We ran HSE06 on Ta₂O₅ [#59] (at 20 GPa) and found that its longest Ta bond length in the first coordination shell is 2.145 Å and its dilatation ΔV/V is -7.055 %.
We ran r2SCAN on Ti₂TaMo₃ [#65] (+2% uniaxial strain along [100]) and found that its longest Ta bond length in the first coordination shell is 2.805 Å and its average lateral strain is -0.891 %.
We ran r2SCAN on wolframite InTaO₄ (-1% uniaxial strain along [010]) and found that its longest Ta bond length in the first coordination shell is 2.125 Å and its average lateral strain is 0.319 %.
When TaWSe₃S [#6] (+1.5% biaxial strain in the (001) plane) is calculated with r2SCAN+D3(BJ), the longest Ta bond length in the first coordination shell is 2.587 Å and the out-of-plane strain ε⊥ for the (001) orientation is -0.506 %.
We ran r2SCAN on Ta₅Ru [#12] (+3% uniaxial strain along [010]) and found that its longest Ta bond length in the first coordination shell is 3.341 Å and its average lateral strain is -0.976 %.
When Nb₂Ta [#12] (+1% uniaxial strain along [100]) is calculated with r2SCAN, the longest Ta bond length in the first coordination shell is 2.887 Å.
We ran PBEsol on Li3TaO4 [C2/m] (-2% biaxial strain in the (001) plane) and found that its longest Ta bond length in the first coordination shell is 2.012 Å and its out-of-plane strain ε⊥ for the (001) orientation is 1.013 %.
When LaYTa2O8 [P2] (+2.4% biaxial strain in the (001) plane) is calculated with r2SCAN, the longest Ta bond length in the first coordination shell is 2.220 Å and the out-of-plane strain ε⊥ for the (001) orientation is -1.700 %.
When TaNbGe [#69] (-2% uniaxial strain along [001]) is calculated with r2SCAN, the longest Ta bond length in the first coordination shell is 3.311 Å and the average lateral strain is 0.608 %.
We ran r2SCAN on HfTaNbC2 [Imm2] (-1% biaxial strain in the (001) plane) and found that its longest Ta bond length in the first coordination shell is 2.173 Å and its out-of-plane strain ε⊥ for the (001) orientation is 0.657 %.
When TaRh₂ [#63] (-1.2% biaxial strain in the (010) plane) is calculated with r2SCAN, the longest Ta bond length in the first coordination shell is 3.087 Å and the out-of-plane strain ε⊥ for the (010) orientation is 1.381 %.